PBEsol run on WN (tungsten mononitride) [No. 221], (110)-oriented surface, 6.7 Å thin film finished: work function φ = 3.64 eV [observed: WN (phase not stated): work function 5 eV]
MACE-MPA-0 (machine-learned potential) run on Ta3Sr3BaNaO12 [No. 166] (remark: doubtful: the cell and its end members may not have kept one structure) finished: enthalpy of mixing ΔH_mix from the Im-3m end members NaBa4Ta3O12 and NaSr4Ta3O12 = 1.636 meV/atom
PET-OMat-S (machine-learned potential) run on In4Au3La [No. 123], Pd at the Au position (Pd_Au) (5-fold site), 1 out of 12 finished: ΔE_sub = -0.26 eV
HSE06 run on Sc4P3S [Cmmm] finished: bulk elastic modulus = 106 GPa